Calculated properties

Ca2MgMn2(CN2)5 (space group C2/m), (51-1) surface, against: CdTe
functional: band alignment (HSE06, as a correction to r2SCAN)
barrier for electrons from CdTe by HSE06: 3.29 eV
barrier for holes from CdTe by HSE06: -0.67 eV
limiting barrier from CdTe by HSE06: -0.67 eV

Zn2SiO4-II(110) surface, against: CdTe
functional: band alignment (HSE06, as a correction to r2SCAN)
remark: about 2.1 eV more on a face of like energy
barrier for electrons from CdTe by HSE06: -0.81 eV
limiting barrier from CdTe by HSE06: -0.81 eV

rhombohedral SnCaF6(01-12) surface (space group R-3), against: CdTe
functional: band alignment (HSE06, as a correction to r2SCAN)
barrier for electrons from CdTe by HSE06: 0.54 eV
barrier for holes from CdTe by HSE06: 6.09 eV
limiting barrier from CdTe by HSE06: 0.54 eV

Ba3As2S6 (space group R3c), (11-20) surface, against: CdTe
functional: band alignment (HSE06, as a correction to r2SCAN+rVV10)
barrier for electrons from CdTe by HSE06: 1.94 eV
barrier for holes from CdTe by HSE06: -0.53 eV
limiting barrier from CdTe by HSE06: -0.53 eV